compound; system; functional; remark; result
polar orthorhombic HfO2 (S.G. 29, Pca21), 3.12% O site vacancies, uncompensated; monodomain (111) film under 0% biaxial epitaxial strain, Hf32O62 cell, long axis along 1, polarization (relative to fluorite) along 3; DFT-r2SCAN; not checked against measurements; "piezoelectric coefficient e33 -1.49 C/m2; piezoelectric coefficient e31 -1.61 C/m2; piezoelectric coefficient e32 -1.40 C/m2; piezoelectric coefficient e15 -0.23 C/m2; piezoelectric coefficient e24 0.65 C/m2"
polar orthorhombic HfO2 (S.G. 29, Pca21), 1.56% O site vacancies, uncompensated; monodomain (001) film under +2% biaxial epitaxial strain, Hf32O63 cell, long axis along 1, polarization (relative to fluorite) along 3; DFT-PBEsol; not checked against measurements; "piezoelectric coefficient e33 -2.07 C/m2; piezoelectric coefficient e31 -2.60 C/m2; piezoelectric coefficient e32 -1.69 C/m2; piezoelectric coefficient e15 -0.51 C/m2; piezoelectric coefficient e24 0.51 C/m2"
Pca2₁ Hf0.5Zr0.5O2 with 6.25% Si on the cation sites; single-domain (111) epitaxial film at -2% in-plane biaxial strain, single Hf15Zr15Si2O64 SQS, 1 ∥ long axis, 3 ∥ polarization defined relative to the fluorite phase; DFT (LDA); not checked against measurements; "piezoelectric coefficient e33 -2.61 C/m2; piezoelectric coefficient e31 -1.05 C/m2; piezoelectric coefficient e32 -2.03 C/m2; piezoelectric coefficient e15 -0.15 C/m2; piezoelectric coefficient e24 1.28 C/m2"
B-doped wurtzite AlN with B on 16.7% of cation sites; (0001) film, 0% biaxial strain, one Al40B8N48 SQS, single-domain; DFT-r2SCAN; not checked against measurements; "piezoelectric coefficient e33 1.11 C/m2; piezoelectric coefficient e31 -0.43 C/m2; piezoelectric coefficient e15 -0.11 C/m2; e31,f piezoelectric coefficient of a substrate-clamped film -0.75 C/m2"
GaN (wurtzite), Mg content 16.7% and Si content 16.7% of cation sites; (0001) film, +2% biaxial strain, one Ga32Mg8Si8N48 SQS, single-domain; DFT-r2SCAN; not checked against measurements; "piezoelectric coefficient e33 1.16 C/m2; piezoelectric coefficient e31 -0.24 C/m2; piezoelectric coefficient e15 -0.15 C/m2; e31,f piezoelectric coefficient of a substrate-clamped film -0.57 C/m2"
B-doped wurtzite Al0.75Sc0.25N with B on 8.33% of cation sites; fully relaxed, single Al32Sc12B4N48 SQS, single domain; DFT (LDA); not checked against measurements; "piezoelectric coefficient e33 2.52 C/m2; piezoelectric coefficient e31 -0.61 C/m2; piezoelectric coefficient e15 -0.27 C/m2; e31,f piezoelectric coefficient of a substrate-clamped film -2.03 C/m2"
wurtzite GaN doped with Be on 18.8% of cation sites and charge-compensated by vacancies on 6.25% of the N sites; fully relaxed, single Ga39Be9N45 SQS, single domain; DFT (LDA); not checked against measurements; "piezoelectric coefficient e33 0.78 C/m2; piezoelectric coefficient e31 -0.48 C/m2; piezoelectric coefficient e15 -0.28 C/m2; e31,f piezoelectric coefficient of a substrate-clamped film -0.69 C/m2"
ZrO2 (polar orthorhombic, Pca2_1) with Ce on 6.25% of cation sites, dopants filling adjacent cation planes in turn, the planes perpendicular to the orthorhombic c axis of the polar phase; at zero stress, Zr30Ce2O64 supercell without domain walls, tensor axes: 1 long axis, 3 along P (P = 0 in fluorite); DFT-r2SCAN; not checked against measurements; "piezoelectric coefficient e33 -1.62 C/m2; piezoelectric coefficient e31 -1.95 C/m2; piezoelectric coefficient e32 -1.98 C/m2; piezoelectric coefficient e15 -0.27 C/m2; piezoelectric coefficient e24 0.73 C/m2"